| compound | symmetry | method | absorption of a small sphere in water (400 to 700 nm) [μm²/μm³] | absorption of a small sphere in water (700 to 1350 nm) [μm²/μm³] |
|---|---|---|---|---|
| La2Ir4Ge3P | P-4m2 | r²SCAN | 16 | 6.2 |
| GaOTi3 | Cmcm, no. 63 | r²SCAN | 15 | 5.7 |
| Ag3Ca2Ge4In | P-4m2, no. 115 | r²SCAN | 16 | 6.4 |
| BaIn3Pd | Cmcm, no. 63 | r²SCAN | 23 | 5.2 |